{"compound": "LiMgHf2Rh4", "space_group": "R-3m", "method": "r2SCAN meta-GGA", "absorption of a small sphere in water (400 to 700 nm) [μm²/μm³]": 20, "absorption of a small sphere in water (700 to 1350 nm) [μm²/μm³]": 4.2}
{"compound": "CaAuZn11", "space_group": "C2/m, #12", "method": "r2SCAN meta-GGA", "absorption of a small sphere in water (400 to 700 nm) [μm²/μm³]": 11, "absorption of a small sphere in water (700 to 1350 nm) [μm²/μm³]": 2.8}
{"compound": "Ba2GeSi", "space_group": "Amm2, #38", "method": "r2SCAN meta-GGA", "absorption of a small sphere in water (400 to 700 nm) [μm²/μm³]": 11, "absorption of a small sphere in water (700 to 1350 nm) [μm²/μm³]": 5.1}
{"compound": "Ag3Au2Zn9", "space_group": "C2/m, #12", "method": "r2SCAN meta-GGA", "absorption of a small sphere in water (400 to 700 nm) [μm²/μm³]": 12, "absorption of a small sphere in water (700 to 1350 nm) [μm²/μm³]": 2.6}